DFT results

Q: What does scalar-relativistic r2SCAN give for the Ne–Se pair (neutral atoms, isolated) (best candidate found for the electronic ground state)?
A: The HOMO level at 1 Å separation is -4.87 eV, the HOMO level at 1.1 Å separation is -4.94 eV, the HOMO level at 1.2 Å separation is -5.05 eV, the HOMO level at 1.3 Å separation is -5.19 eV, the HOMO level at 1.4 Å separation is -5.34 eV and the HOMO level at 1.5 Å separation is -5.47 eV.

Q: What does PBEsol on r2SCAN geometries give for the platinum interstitial in MoSi2 (I4/mmm, tetragonal) (remark: not checked against measurements; may not be converged with the cell's size)?
A: The E_sol(Pt) vs. bulk Pt is 3.95 eV.

Task: estimate the r²SCAN result for a free-standing 0.46 nm thick (111) film of Mo3Al (Pm-3n) (7 atomic layers, both faces Al-terminated, 300 K, current along [1-21]) (remark: not checked against measurements).
Answer: width-normalized ballistic conductance 2.38 G₀/nm, specific ballistic conductance G_b/A 0.398 ×10¹⁵ S/m², ballistic conductance per unit area normalised by its bulk value 0.765 and conductivity normalised by its bulk value at the same constant τ 0.314

Q: What does ωB97M-V//ωB97X-D3(BJ) give for the gas-phase dissociative ionization e⁻ + ZnMe2(py) → ZnMe2 + pyridine⁺ + 2 e⁻ (py: pyridine) (remark: not checked against measurements)?
A: The thermochemical threshold E_th(0 K) is 9.50 eV.

Q: What does ωB97X-D3(BJ) give for gaseous BiF4⁺ (singlet, cation of: bismuth tetrafluoride)?
A: The zero-point energy correction is 0.215 eV, the smallest harmonic wavenumber is 127 1/cm and the largest harmonic wavenumber is 692 1/cm.

Task: estimate the r2SCAN + Landauer transport result for the bcc Mo(110) / 3.1 O atoms per nm² / hcp Ru(0001) junction (listed from the bottom up, matched at 14:15 surface cells, strained by up to 1.4%, each crystal's close-packed rows turned from the last one's by 11°) (remark: this method missed its lab check on sharp joins of pure metals; an idealized interface).
Answer: resistance–area product (RA) 0.978 fΩ m², mean electron reflectivity seen from the lower Mo 50.2 %, average probability that an electron coming from the upper Ru is reflected 64.8 % and ballistic Landauer conductance per unit area 0.5877 ×10¹⁵ S/m²

Q: What does B3LYP-D4/C-PCM give for the aqueous cleavage of the Si-Si bond of Si(OH)3-SiH3 (a cluster model of silicon) by water (helped by NH3) (3 further explicit waters, etchant at 1 mol/L, associative path) (remark: this method missed its lab check)?
A: The rise in G at 25 °C evaluated between the same two points as the ωB97M-V barrier is 63.0 kJ/mol.

Q: What does r²SCAN give for wz-ZnO with a cation-site Mg concentration of 33.3% ((0001) film with ε_xx = ε_yy = -2% in the film plane, one Zn32Mg16O48 SQS supercell, all dipoles reversed together via the layered hexagonal structure)?
A: The spontaneous polarization P_s (half the switched charge along c) is 90.9 μC/cm².